{"compound": "ordered Mg₀.₅Hg₀.₅Te", "space_group": "R3m", "method": "r2SCAN+rVV10", "bulk modulus K [GPa]": 41}
{"compound": "Ca2PtSi", "space_group": "Amm2", "method": "HSE06 hybrid DFT", "calculated VBM–CBM gap [eV]": 0.00}